WZnAl2 in I-4m2 (under an applied pressure of 15 GPa) was studied in LDA+SOC (remark: without LO-TO splitting), where its highest Γ-point phonon frequency equals 415 cm^-1.
Within PBEsol, Rb6Au4BrCl in I4/mmm (remark: without LO-TO splitting) is found to have a highest Γ-point phonon frequency of 112 cm^-1.
Within PBEsol, FrAgF5 in C2/m (remark: without LO-TO splitting) is found to have a highest Γ-point phonon frequency of 595 cm^-1.
Within vdW-DF3-opt1, Ca2CuGa in Fm-3m (remark: without LO-TO splitting) is found to have a highest Γ-point phonon frequency of 205 cm^-1.
Pd5ZnP in P4/mmm was studied in PET-OMat-S (machine-learned potential) (remark: without LO-TO splitting), where its highest Γ-point phonon frequency equals 325 cm^-1.
Ca3CdO4 in Pmmm (biaxial ε∥ = -1.5%, (001) plane) was studied in r2SCAN (remark: without LO-TO splitting), where its highest Γ-point phonon frequency equals 470 cm^-1.
Within r2SCAN, Sn3PbSi in R3m (at the lattice parameters of Sn3GeSi) (remark: without LO-TO splitting) is found to have a highest Γ-point phonon frequency of 364 cm^-1.
Mg6HfO8 in Fm-3m was studied in r2SCAN+D3(BJ) (remark: without LO-TO splitting), where its highest Γ-point phonon frequency equals 703 cm^-1.
Ba2Ta2O7 in C2/m was studied in PBEsol (remark: without LO-TO splitting), where its highest Γ-point phonon frequency equals 860 cm^-1.
Within LDA, ordered Cs1.5Li1.5As in R-3m (remark: without LO-TO splitting) is found to have a highest Γ-point phonon frequency of 505 cm^-1.
BaRh2Sn in R-3m was studied in MACE-MPA-0 (machine-learned potential) (remark: without LO-TO splitting), where its highest Γ-point phonon frequency equals 178 cm^-1.
Within PBEsol, ScGaWO6 in P-31c (remark: without LO-TO splitting) is found to have a highest Γ-point phonon frequency of 802 cm^-1.
ordered Ga0.75Al0.25P0.25As0.75 in Pmm2 (biaxial ε∥ = -3%, (001) plane) was studied in r2SCAN (remark: without LO-TO splitting), where its highest Γ-point phonon frequency equals 441 cm^-1.
Within PET-OMat-S (machine-learned potential), D022 NbPd3 (biaxial ε∥ = -1%, (110) plane) (remark: without LO-TO splitting) is found to have a highest Γ-point phonon frequency of 208 cm^-1.
Within PBEsol, AgAlS2 in P3m1 (biaxial ε∥ = -0.75%, (11-20) plane) (remark: without LO-TO splitting) is found to have a highest Γ-point phonon frequency of 449 cm^-1.
Within EAM (force field), ZrGa2-type TiAl2 (-3% biaxial strain parallel to (100), zero out-of-plane strain) (remark: without LO-TO splitting) is found to have a highest Γ-point phonon frequency of 453 cm^-1.
PbGe3Si in Imm2 (-1.5% axial strain in the [010] direction) was studied in r2SCAN (remark: without LO-TO splitting), where its highest Γ-point phonon frequency equals 419 cm^-1.
BaMgZnGa2 in I-4m2 was studied in MACE-MPA-0 (machine-learned potential) (remark: without LO-TO splitting), where its highest Γ-point phonon frequency equals 207 cm^-1.
FeIn in P6/mmm was studied in PBEsol (remark: without LO-TO splitting), where its highest Γ-point phonon frequency equals 280 cm^-1.
B2PSb in R3m (+1.5% uniaxial strain along [0001]) was studied in PBEsol (remark: without LO-TO splitting), where its highest Γ-point phonon frequency equals 759 cm^-1.
ordered Ga0.4Al0.6Sb in I-4m2 was studied in r2SCAN (remark: without LO-TO splitting), where its highest Γ-point phonon frequency equals 342 cm^-1.
FeCoNi in I4mm was studied in PBEsol (remark: without LO-TO splitting), where its highest Γ-point phonon frequency equals 278 cm^-1.
LiCrSe2 in R3m was studied in PET-OMat-S (machine-learned potential) (remark: without LO-TO splitting), where its highest Γ-point phonon frequency equals 395 cm^-1.
Within EAM (force field), Ni7Ag in Fm-3m (at the lattice parameters of Pd7Ag) (remark: without LO-TO splitting) is found to have a highest Γ-point phonon frequency of 177 cm^-1.